Simulation summary

[DFT-r2SCAN] UMnO4 [#74]: largest on-site spin moment = 4.382 μB, median optical transition energy E_med = 2.506 eV
[DFT-PBEsol] Cu3Nb2O8(010) slab [#2], film thickness 4.8 Å (remark: not the ground state): largest on-site spin moment = 0.594 μB
[HSE12] AgMnSe2 [P-3m1], (11-20) surface, 5.6 Å film: largest on-site spin moment = 4.433 μB
[DFT-HSE06] LaCrSe3 [Pnma], (010) surface, 3.9 Å film: largest on-site spin moment = 3.020 μB
[EV93] PrC3O6H3 [#160]: largest on-site spin moment = 1.877 μB
[r²SCAN50] Ba8AgAs5 [#82], neutral Ag_As (site 1 of 2), cell size N_atoms = 28: largest on-site spin moment = 0.044 μB
[TM] PbFCl-type NdSeF(100) slab, film thickness 4.0 Å: largest on-site spin moment = 2.848 μB
[DFT (LDA)] ZrCo5NiSi6 [#35] (remark: doubtful: the smearing may have much effect on the result): largest on-site spin moment = 0.000 μB
[LDA+U] MnSb2O6 [P-31m], (11-20) surface, 10.4 Å film: largest on-site spin moment = 4.668 μB
[PBEsol+SOC] RbCaVCl6 [#149]: largest on-site spin moment = 1.867 μB, magnitude of the largest atomic orbital magnetic moment = 0.225 μB
[DFT-PBEsol] MnBiNbO5 [#1]: largest on-site spin moment = 4.103 μB
[DFT-HSE06] Na3Ce2C4O12F [#194]: largest on-site spin moment = 0.941 μB
[DFT-r2SCAN] Rb2AcLaS4 [#10], As_S (next to 2 Ac, 1 La and 3 Rb), 1 out of 16 (remark: doubtful): largest on-site spin moment = 0.604 μB
[DFT-r2SCAN] Fe4PtNi3(11-20) slab [#160], film thickness 5.1 Å (remark: doubtful: the cells may differ in a second way, such as a distortion that only some of them made, so their differences needn't come from the stated change): largest on-site spin moment = 3.274 μB
[DFT-HSE06] CaV2O6 [C2/m], Ge substituting for O (site 3 of 3), 1 in 18 (remark: doubtful: differences from other cells or methods may come from unequal k-meshes, smearings or other settings): largest on-site spin moment = 0.775 μB
[DFT-PBEsol] SrCuO6I [#149]: largest on-site spin moment = 0.916 μB